Crystal; Space group; System; Theory; Remark; Result
Au₂Ag; Fddd, #70; Ag-site Mg, on 1 of 8 sublattice sites; HSE06; -; density of states within about 0.4 eV of the Fermi level 0.247 states/eV per atom
CdHg₃S₄; Pmn2₁, #31; Cd-site Au, on 1 of 4 sublattice sites; PET-OMat-S (machine-learned potential); -; substitution energy 1.93 eV
TaPd₂; Immm, #71; (100) surface, 5.7 Å slab; HISS+SOC; -; work function 4.18 eV
SrCuP; P-6m2; (11-20) surface, 14.1 Å film; r2SCAN; -; density of states within about 0.2 eV of the Fermi level 0.079 states/eV per atom
ZrTe3; P21/m; sheet, 1 layer; SCAN+rVV10; -; density of states within about 0.2 eV of the Fermi level 0.270 states/eV per atom
Y₂CdGe₂; P4/mbm, #127; Cd-site Zn, on 1 of 6 sublattice sites; PBEsol; -; substitution energy 0.18 eV
Au₂SiTe₄; I-42m, #121; -; HISS; -; computed band gap 0.00 eV
NbRhNi₄; F-43m, #216; Nb-site Cr, on 1 of 4 sublattice sites; mBEEF; doubtful: it includes the strain energy of another functional's geometry; substitution energy 1.67 eV
Y₃Zn₂Al₃; Cmcm, #63; neutral Al antisite on the Y site (next to 5 Al, 6 Y and 4 Zn), 48-site supercell; PBEsol; -; density of states within about 0.4 eV of the Fermi level 0.637 states/eV per atom
B2 PdCu; Pm-3m, #221; Pd-site Lu, on 1 of 16 sublattice sites; r2SCAN+SOC; -; substitution energy -1.94 eV
LaIr₂GeSi; I4mm, #107; neutral Ir antisite on the Si site, 25-site supercell; HLE17; -; density of states within about 0.4 eV of the Fermi level 0.644 states/eV per atom
Zn₂Sn₂AsSb₃; C2, #5; Sb-site Se (site 1 of 2), on 1 of 12 sublattice sites; PET-OMat-S (machine-learned potential); -; substitution energy -0.46 eV
RbSbTe2; R3m; -; TASK; -; mean electron mass 0.20 m_e
V2ReMoS8; Pmm2; neutral S vacancy (next to 2 Mo and 1 V), 24-atom cell, from the pure elements; r2SCAN+rVV10; -; defect formation energy 2.93 eV
La₃GaO; P4/mmm, #123; -; rMS-RPBEl; doubtful: it includes the strain energy of another functional's geometry; energy of formation -1.28 eV/atom
TiMnAl₂; P4/mmm, #123; neutral vacancy on the Ti sublattice, 32-site supercell; HSE06; doubtful; net spin moment of the cell 34.15 μB
B2 IrAl; Pm-3m, #221; -; r2SCAN+D3(BJ)-ATM; -; density of states within about 0.4 eV of the Fermi level 0.312 states/eV per atom
Cd₄Zn₂Se₃STe₂; Cm, #8; -; r2SCAN; doubtful: it includes the strain energy of another functional's geometry; energy of mixing from Cd2ZnS2Te and Cd2ZnSe2Te in the P3m1 structure 8.537 meV/atom
Mg₆CoNiO₈; P4/mmm, #123; neutral vacancy on the O sublattice (next to 5 Mg and 1 Ni), 32-site supercell; HSE06; -; "computed widest gap near the Fermi level 1.121 eV; computed gap between filled and empty levels 1.121 eV; net spin moment of the cell 8 μB; largest spin moment on one atom 2.709 μB"
η2-AlCu; C2/m, #12; Al-site Bi (next to 5 Al and 6 Cu), on 1 of 15 sublattice sites; r2SCAN; -; "lattice constant a 12.14 Å; lattice constant b 4.107 Å; lattice constant c 6.974 Å; mean distance from the doped site to its 11 nearest neighbours 2.885 Å; change in volume per atom 3.595 %"
CrMo3C2N2; P3m1; neutral Mo vacancy (next to 6 C), 32-atom cell, from the pure elements; LAK; doubtful: it includes the strain energy of another functional's geometry; defect formation energy 3.43 eV
Ti3TaIn2; P4/mmm; -; PBEsol; -; "density of states within about 0.2 eV of the Fermi level 0.713 states/eV per atom; shear modulus (Hill average) 53.91 GPa; Young's modulus (Hill average) 140.5 GPa; elastic constant C11 160.0 GPa; elastic constant C12 113.8 GPa; elastic constant C13 94.30 GPa"
Sr₂Mg₂GaSn; P2₁/m, #11; -; HSE06; -; volume 29.4 Å³/atom
Mn₂Fe₂Co; Fmmm, #69; -; HSE06; -; "density of states within about 0.2 eV of the Fermi level 0.365 states/eV per atom; spin polarisation near the Fermi level -46.14 %; largest spin moment on one atom 3.587 μB"